compound & symmetry & system & functional & result \\
\hline
Ti3Si2O & C2/m & - & HSE06 & density of states N(E) averaged over approximately EF ± 0.4 eV 0.395 states/eV per atom \\
Cu9Hg2Ge & P4/mmm & fixed Cu9Zn2Ge cell & r²SCAN+SOC & density of states N(E) averaged over approximately EF ± 0.4 eV 0.237 states/eV per atom \\
Zr4ZnCdC & P-1 & - & PBEsol & density of states N(E) averaged over approximately EF ± 0.4 eV 0.757 states/eV per atom \\
Mn3FePt2Ni6 & Pmm2 & - & r²SCAN & density of states N(E) averaged over approximately EF ± 0.4 eV 0.534 states/eV per atom; near-EF spin polarization -30.16 %; largest on-site spin moment 3.854 μB \\